{"formula": "CsNO2", "sg": "P3121", "xc": "r2SCAN meta-GGA", "ν of the strongest IR band [1/cm]": 1246, "intensity of the strongest IR band [km/mol]": 785, "sum of infrared (IR) band intensities [km/mol]": 1258, "wavenumber of the highest-lying longitudinal polar phonon [1/cm]": 1350}
{"formula": "WNa6P4", "sg": "P63mc, hexagonal", "xc": "r2SCAN meta-GGA", "mean polar LO phonon energy [meV]": 32}
{"formula": "SnPdS", "sg": "Pca21, orthorhombic", "xc": "r2SCAN meta-GGA", "static relative permittivity": 32.3}
{"formula": "Cu2ZnSnS4", "sg": "Pmn21", "xc": "r2SCAN meta-GGA", "electron Fröhlich coupling constant": 0.165, "conduction-band polaron binding energy [meV]": 5.9, "m*_pol (electron) [m_0]": 0.13, "hole Fröhlich coupling constant": 0.401, "binding energy of the hole polaron [meV]": 15, "mean polar LO phonon energy [meV]": 36}
{"formula": "Pt4BaAs6", "sg": "C2/c, monoclinic", "xc": "r2SCAN meta-GGA", "RMS atomic displacement (Ba, a axis, 298 K) [Å]": 0.075, "root-mean-square displacement of barium atoms along b at 298 K [Å]": 0.098, "root-mean-square displacement of barium along the c axis at 298 K [Å]": 0.109, "RMS atomic displacement (Pt, a axis, 298 K) [Å]": 0.066, "root-mean-square displacement of platinum atoms along b at 298 K [Å]": 0.064, "root-mean-square displacement of platinum along the c axis at 298 K [Å]": 0.065}
{"formula": "RhLaC2", "sg": "P41, tetragonal", "xc": "r2SCAN + SOC", "remark": "The undoped crystal's own electrons and holes change the coefficient by 10 μV/K or more up to 10²⁰ per cm³ at 300 K, up to 10²⁰ at 600 K and up to 10²¹ at 900 K, and the second set's often at heavier doping and lower temperature too. Those values hang on the gap, and on giving electrons and holes the same relaxation time. r2SCAN can close a real gap. HSE06 gives these bands a gap of 0.19 eV", "n_i at room temperature [cm^-3]": 5.3e+19, "n_i at 600 K [cm^-3]": 1.6e+20, "n_i at 900 K [cm^-3]": 3.1e+20}
{"formula": "CrAsSe3", "sg": "Pnma, orthorhombic", "case": "T = 300 K", "xc": "r2SCAN+rVV10", "heat-carrier mean free path (median) [nm]": 16, "median group velocity v_g of the heat carriers [km s⁻¹]": 1.7, "median relaxation time of heat-carrying phonons [ps]": 9.1}
{"formula": "D0a AlCu3", "case": "T = 300 K", "xc": "r2SCAN meta-GGA", "heat-carrier mean free path (median) [nm]": 18, "median group velocity v_g of the heat carriers [km s⁻¹]": 2.6, "median relaxation time of heat-carrying phonons [ps]": 6.5}
{"formula": "marcasite-type ruthenium diantimonide", "case": "hole-type charge carriers", "xc": "HSE06 + SOC", "(PF/τ)_max (300 K, abs(S) ≥ 100 μV/K) [×10¹⁰ W/(m K² s)]": 20}
{"formula": "ScPSe2S2", "sg": "P-1", "case": "electrons", "xc": "r2SCAN + SOC", "maximum PF/τ at room temperature [×10¹⁰ W/(m K² s)]": 7.0, "maximum PF/τ at 600 K [×10¹⁰ W/(m K² s)]": 14, "maximum PF/τ at 900 K [×10¹⁰ W/(m K² s)]": 19}
{"formula": "BiMg2MnO6", "sg": "R3", "xc": "r2SCAN+U", "vibrational Helmholtz free energy at 50 K [meV atom⁻¹]": 66, "vibrational Helmholtz free energy at 100 K [meV atom⁻¹]": 65, "vibrational Helmholtz free energy at 200 K [meV atom⁻¹]": 58, "vibrational Helmholtz free energy at 298 K [meV atom⁻¹]": 44, "vibrational Helmholtz free energy at 600 K [meV atom⁻¹]": -37, "vibrational Helmholtz free energy at 1000 K [meV atom⁻¹]": -199}
{"formula": "Pb2ZrTiO6", "sg": "I4mm", "xc": "r2SCAN meta-GGA", "Fröhlich α for holes": 2.3, "electron Fröhlich coupling constant": 3.5}